Within HSE06, Pa2MgO6 (P-31m) is found to have a calculated direct band gap of 4.97 eV and a calculated SOC-corrected band gap of 4.58 eV.